| Compound | Space group | Case | Method | Remark | Isotropic hyperfine parameter a(⁶⁹Ga) [MHz] | Axial hyperfine coupling constant b of ⁶⁹Ga (with A∥ = a + 2b) [MHz] |
|---|---|---|---|---|---|---|
| monoclinic Ga2O3 | - | F incorporated on the O sublattice neighboring Fe incorporated on the Ga sublattice, charge +1, spin 5/2, on the O site with 3 Ga at a mean 1.91 Å and the Ga site with 6 O at a mean 2.00 Å, about C1 symmetry, nucleus: Ga with 4 O at 1.83 to 1.86 Å, 3.35 Å from the atom with the most spin | PBEsol on HSE06 geometries | the isotropic part lacks core polarization | 11.2 | 1.05 |
| gallium nitride (GaN) | - | Cd incorporated on the Ga sublattice neighboring Fe incorporated on the Ga sublattice, charge 0, spin 2, about C1 symmetry, nucleus: Ga with 4 N at 1.93 to 1.98 Å, 3.18 Å from the atom with the most spin | r²SCAN on HSE06 geometries | the isotropic part lacks core polarization; in a test radical the isotropic part was over 25% off the all-electron value | 13.8 | 1.57 |
| zinc-blende GaAs | F-43m | N on As's site next to Se on As's site, charge 0, spin 1/2, about Cs symmetry, nucleus: Ga with 1 N at 2.07 Å and 3 As at 2.49 to 2.50 Å, 3.29 Å from the atom with the most spin | r²SCAN on HSE06 geometries | this charge is never the stable one; the cell is far too small for this state; rough, as it's sensitive to the k-mesh; the isotropic part lacks core polarization; in a test radical the isotropic part was over 25% off the all-electron value | 132 | 4.45 |
| zinc-blende GaP | F-43m | Ga on P's site, charge +1, spin 3/2, about Td symmetry, nucleus: Ga with 4 P at 2.35 to 2.37 Å, 5.97 Å from the atom with the most spin, mean of 12 alike | PBEsol on HSE06 geometries | the ground state is unsure; the isotropic part lacks core polarization | 13.0 | 1.98 |
| alpha-Al2O3 | R-3c | Ga incorporated on the Al sublattice neighboring an O vacancy defect, charge +1, spin 1/2, about C1 symmetry, nucleus: Ga with 5 O at 1.90 to 2.06 Å, part of the defect and with the most spin | DD-PBE0 on HSE06 geometries | this charge is never the stable one; the isotropic part lacks core polarization | 1280 | 57.1 |
| rutile GeO2 | - | Ga incorporated on the Ge sublattice neighboring Ga incorporated on the Ge sublattice, charge 0, spin 1, about Cs symmetry, nucleus: Ga with 6 O at 1.87 to 2.08 Å, part of the defect, 2.04 Å from the atom with the most spin | HSE06 hybrid DFT | the isotropic part lacks core polarization | -36.4 | -0.79 |